First-principles data

HSE06-D3//r2SCAN+rVV10 run on TiCl4 adsorbed on diamond(100)-(2×1), with one H on each dimer atom, coverage 0.99 per nm², intact (remark: not checked against measurements; the gap nearly closes, so it's sensitive to the cell and method) finished: ΔE_ads (negative means binding) = -0.46 eV
r2SCAN+rVV10 run on amorphous SiO2 with 4.1 OH per nm², reaction O-[C3H9Si]* + Ir(acac)3 → O-Ir(acac)2* + [C3H9Si]acac (Ir(acac)3 = tris(acetylacetonato)iridium) at a full inhibitor layer of (dimethylamino)trimethylsilane (bound by SiMe3(NMe2) + H* → SiC3H9* + C2H7N; 2.8 per nm²), less one molecule per cell,, 1.45 nm² cell (remark: one patch of a glass that a learned potential made; the slab has a lower form) finished: smaller reactive Si-O separation at the transition state = 1.94 Å, longer active Si-O distance in the transition state = 2.12 Å, reacting Ir-O distance at the transition state, shortest of 3 = 2.04 Å, TS Ir–O distance (reacting, longest of 3) = 3.82 Å